[RPBE on rescaled r2SCAN geometries] Mo (space group Im-3m), Cu-B pair (Cu on Mo's site and interstitial B), 108-site supercell, 3.51 Å apart, sharing 2 host neighbours, B beside 6 Mo (remark: not checked against measurements; the interaction reaches far, so further shells and periodic images may matter): E_bind (> 0 attractive, < 0 repulsive) = 0.117 eV